DFT results

formula & space group & case & functional & remark & result \\
\hline
WAlS$_{4}$ & No. 12 & - & r²SCAN+SOC & doubtful: the gap is so narrow that the bands may be crossed or inverted & theoretical bandgap 0.14 eV \\
Rb2NaCaF6 & Fm-3m & at 12 GPa & DFT-r2SCAN & - & a 8.289 Å; calculated density 4.059 g/cm^3; average nearest-neighbor distance ⟨d$_{NN}$⟩ 2.222 Å; smallest first-neighbour distance of sodium 2.036 Å; maximum distance from Na to its first-shell neighbors 2.036 Å; (V − V$_{0}$)/V$_{0}$ -17.81 % \\
ordered ZnAl$_{0.5}$Ga$_{0.5}$PO & No. 7 & - & DFT-r2SCAN & - & calculated density 4.282 g/cm^3; average nearest-neighbor distance ⟨d$_{NN}$⟩ 2.028 Å; a 5.855 Å; b-axis lattice constant 6.992 Å; unit cell dimension c 6.089 Å; β angle of the conventional unit cell 90.02 degrees \\
Cd2Zn3SSe4 & R3m & - & PET-OMat-S+D3(BJ) (machine-learned potential) & - & B$_{0}$ 58 GPa \\
Ba$_{4}$Li$_{3}$AgSb$_{4}$ & No. 44 & - & PET-OMat-S+D3(BJ) (machine-learned potential) & - & cell volume per atom 30.7 Å3/atom \\
ordered Zr$_{0.5}$Ti$_{1.5}$PbO$_{2}$ & No. 38 & - & DFT-HSE06 & - & net spin moment 0.29 μB per atom \\
Co$_{2}$Al$_{2}$Si & No. 164 & -1% [0001] uniaxial strain & MACE-MPA-0 (machine-learned potential) & - & cell volume per atom 12.9 Å3/atom \\
CaMgBiBr & No. 166 & - & GW (G₀W₀@HSE06) & - & theoretical direct band gap 2.323 eV \\
ZrMoSe$_{3}$Te & No. 156 & - & LDA (VWN) & - & density of electronic states g(E) within roughly 0.2 eV on either side of the Fermi level 0.346 states/eV per atom \\
PtAuSn$_{4}$ & No. 123 & - & PET-OMat-S (machine-learned potential) & - & B$_{0}$ 69 GPa \\
MgBi$_{4}$O$_{8}$ & No. 2 & biaxially strained by +1% in the (001) plane & DFT-HSE06 & - & cell volume per atom 15.5 Å3/atom \\
Ga$_{2}$Al$_{5}$As$_{2}$Sb$_{5}$ & No. 160 & +2.4% [0001] uniaxial strain, lateral dimensions fixed & DFT-r2SCAN & - & lowest optical-branch frequency at the BZ center (negative for an imaginary mode) 30.98 cm-1 \\
Zn$_{2}$ZrO$_{4}$ & No. 74 & - & DFT-r2SCAN & - & E$_{f}$ -2.43 eV atom⁻¹ \\
HfRh$_{2}$Zn & No. 47 & - & DFT-HSE06 & - & Hill shear modulus 69.88 GPa; aggregate Young's modulus Y (VRH) 186.4 GPa; Poisson's ratio (Voigt–Reuss–Hill average) 0.334 \\
ZrV$_{3}$C$_{4}$ & No. 47 & - & DFT-r2SCAN & - & cell volume per atom 10.0 Å3/atom \\
La$_{2}$AlPtGe$_{2}$ & No. 7 & - & BEEF-vdW & - & E$_{f}$ -0.86 eV atom⁻¹ \\
ordered LaNi$_{4}$Si$_{0.5}$Ge$_{0.5}$ & No. 71 & - & DFT-PBEsol & - & polycrystalline longitudinal elastic wave velocity v$_{l}$ 5.234 km/s; transverse sound velocity v$_{t}$ of the polycrystalline aggregate 2.645 km/s; Θ$_{D}$ (elastic) 365.8 K \\
HgPbF6 & R-3 & - & DFT-HSE06 & - & theoretical bandgap 2.96 eV \\
CN & No. 58 & biaxially strained by +1% in the (010) plane & DFT-HSE06 & - & theoretical direct band gap 5.871 eV \\
NbTiFe & No. 74 & - & revTPSS & - & net spin moment 0.32 μB per atom \\
Sr$_{6}$Ag$_{3}$AlSn$_{2}$ & No. 5 & +2% [001] uniaxial strain, lateral dimensions fixed & DFT-PBEsol & without LO-TO splitting & maximum zone-center phonon frequency (no LO-TO splitting) 216 cm-1 \\
BaLaS$_{2}$F & No. 129 & - & DFT-r2SCAN & without LO-TO splitting & maximum zone-center phonon frequency (no LO-TO splitting) 370 cm-1 \\
Ga$_{4}$AlN$_{4}$As & No. 44 & - & DFT-r2SCAN & - & calculated density 5.584 g/cm^3; average nearest-neighbor distance ⟨d$_{NN}$⟩ 2.003 Å; a 3.340 Å; b-axis lattice constant 3.341 Å; unit cell dimension c 23.28 Å; mean bond length between the N site and its 4 nearest neighbours 1.972 Å \\
Ru$_{5}$Ni & No. 187 & under an applied pressure of 10 GPa & PET-OMat-S (machine-learned potential) & - & lowest optical-branch frequency at the BZ center (negative for an imaginary mode) 86.10 cm-1 \\